With HSE06, we obtain for Ce_Ti in tetragonal lead(II) titanate (1 in 8) (remark: doubtful: it relaxed to a cell whose proportions differ from the given one's by over 8%) a calculated max. energy gap near E_F of 2.915 eV and a calculated HOMO-LUMO energy gap ΔE_HL of 2.915 eV.
With DD-r2SCANH, we obtain for monoclinic AlN6Sc4Y (P2/m, #10) a calculated max. energy gap near E_F of 1.230 eV and a calculated HOMO-LUMO energy gap ΔE_HL of 1.230 eV.